Calculated properties

Within r²SCAN, the Ni-Ag compound NiAg3 in Pmm2, no. 25 (remark: doubtful) is found to have an average band velocity magnitude at EF of 4.934 10⁵ m/s.
the Ni-Cu compound NiCu in Cmmm, no. 65 was studied in LDA, where its average band velocity magnitude at EF equals 3.274 10⁵ m/s.
Within r²SCAN, TiTaRu2 in Fm-3m (at 6 GPa) is found to have an average band velocity magnitude at EF of 3.715 10⁵ m/s.
Experimentally, FePt3 (Pm-3m) has an ordered moment of 3.3 μB (Cu3Au type, for Fe, atomically ordered, neutron diffraction). Within GGA-PBEsol, isoferroplatinum (FePt3) (remark: not the ground state) is found to have an average band velocity magnitude at EF of 3.146 10⁵ m/s, a spin polarization near the Fermi level of -38.38 %, a largest single-site spin moment (m_max) of 3.197 μ_B, an orientationally averaged unscreened plasma frequency of 5.857 eV and a directionally averaged resistivity–mean free path product of 7.493 10⁻¹⁶ Ω m².
Sb in Pm-3m was studied in MS2, where its average band velocity magnitude at EF equals 15.59 10⁵ m/s.
Within GGA-PBE, the Au-Sn compound AuSn3 in Fm-3m, no. 225 (remark: doubtful) is found to have an average band velocity magnitude at EF of 9.672 10⁵ m/s.
Within GGA-PBE, HgMnSTe in P4/mmm (at 1.5 GPa) is found to have an average band velocity magnitude at EF of 6.796 10⁵ m/s, a spin polarization near the Fermi level of 37.50 % and a largest single-site spin moment (m_max) of 4.369 μ_B.
Within GGA-PBEsol, tantalum nitride (TaN) in P6_3mc, no. 186 (remark: doubtful) is found to have an average band velocity magnitude at EF of 2.963 10⁵ m/s.